Simulation summary

- monoclinic HfO2, nearest-neighbor Sc_Hf–La_Hf pair, charge -1, spin 1/2, about C1 symmetry, nucleus: Sc with 7 O at 2.03 to 2.63 Å, part of the defect, 2.04 Å from the atom with the most spin: PBEsol on HSE06 geometries (remark: this charge is never the stable one) N↑ − N↓ in the atom's Voronoi cell -0.008 electrons
- 4H-SiC [P63mc], vanadium (V, which isn't a vacancy) on Si's site next to a vacancy of Si, 4H polytype, charge -1, spin 1, on the hexagonal site of Si and the quasi-cubic site of Si, about Cs symmetry, nucleus: Si with 4 C at 1.83 to 1.90 Å, 3.7 Å from the atom with the most spin, mean of 2 alike: r²SCAN on HSE06 geometries N↑ − N↓ in the atom's Voronoi cell 0.001 electrons